Calculated properties

At the r2SCAN on HSE06 geometries level, the S_O-Si_Hf complex in monoclinic hafnium(IV) oxide (No. 14) (charge +1, spin 1/2, on the O site with 4 Hf at a mean 2.20 Å, about C1 symmetry, nucleus: O with 3 Hf at 2.04 to 2.18 Å, 2.74 Å from the atom with the most spin) (remark: this charge is never the stable one; in a test radical the isotropic part was over 25% off the all-electron value) shows an a_iso(¹⁷O) of -5.56 MHz and an anisotropic ¹⁷O hyperfine coupling constant b (A∥ = a + 2b) of -2.15 MHz. According to HSE06, the point defect Ru_Al in corundum (aluminum(III) oxide) (charge +2, spin 3/2, about C3 symmetry, nucleus: O with 1 Ru at 1.89 Å and 3 Al at 1.91 to 2.06 Å, 1.89 Å from the atom with the most spin, mean of 3 alike) has an a_iso(¹⁷O) of -5.22 MHz, an anisotropic ¹⁷O hyperfine coupling constant b (A∥ = a + 2b) of 5.74 MHz, a ¹⁷O C_Q of -3.65 MHz, an asymmetry parameter of the electric-field-gradient (EFG) tensor of 0.53, a Voronoi spin population of the atom of 0.182 electrons and a s contribution to the site's PAW-sphere spin magnetisation of 0.003 electrons.